Computed values

crystal	space group	method	bandwidth of hyperbolic dispersion [eV]	avg. Im ε<sub>inter</sub> for λ from 800 to 2500 nm
Ca2Ni4PtAs3	P-4m2	DFT (r2SCAN)	0.00	26
TiNi<sub>7</sub>	P-6m2	DFT (r2SCAN)	0.00	55
BaAgGa	C2/m	DFT (r2SCAN)	0.00	31
La<sub>2</sub>Au<sub>3</sub>ZnAl<sub>4</sub>	P-4m2	DFT (r2SCAN)	0.00	29
Rb<sub>3</sub>Li<sub>2</sub>ZnF<sub>9</sub>	P-3m1	DFT (r2SCAN)	0.00	3.9
Ni<sub>2</sub>BiTe	P-6m2	DFT (r2SCAN)	0.00	55
Mg<sub>5</sub>PdIn<sub>2</sub>Ga<sub>2</sub>	P4/mbm	DFT (r2SCAN)	0.00	86
LuPtGa	Pnma	DFT (r2SCAN)	0.00	37
Nb<sub>4</sub>ZnC<sub>2</sub>S	P-6m2	DFT (r2SCAN)	0.00	39
Sc<sub>2</sub>Mg<sub>2</sub>Fe	I4/mmm	DFT (r2SCAN)	0.00	36
YPtIn<sub>5</sub>	P4/mmm	DFT (r2SCAN)	0.00	31
SrCaIrSi	R3m	r2SCAN+rVV10	0.14	16
Ba<sub>3</sub>Au<sub>2</sub>Zn<sub>3</sub>	Cmcm	DFT (r2SCAN)	0.00	40
La3MgRh8	R3m	DFT (r2SCAN)	0.00	56
Ca<sub>2</sub>Pd<sub>4</sub>ZnGe<sub>3</sub>	P-4m2	DFT (r2SCAN)	0.00	34
Y<sub>5</sub>As<sub>4</sub>Te	Immm	r2SCAN+rVV10	0.00	1.9
BaPdAl9	P63/mmc	DFT (r2SCAN)	0.00	60
Sc<sub>4</sub>IrPd<sub>2</sub>Sn	R-3m	DFT (r2SCAN)	0.00	39
LaAuZn	P-6m2	DFT (r2SCAN)	0.00	44
Ba<sub>2</sub>PdSn<sub>6</sub>	P-3m1	DFT (r2SCAN)	0.00	41
LaSc<sub>2</sub>Cu<sub>9</sub>	P6<sub>3</sub>/mmc	DFT (r2SCAN)	0.00	49
Ag2AuZn8	C2/m	DFT (r2SCAN)	0.00	54
Ca<sub>2</sub>CuN	Cmcm	DFT (r2SCAN)	0.72	9.0
Sc<sub>3</sub>HfZn<sub>2</sub>	P4/mmm	DFT (r2SCAN)	0.00	28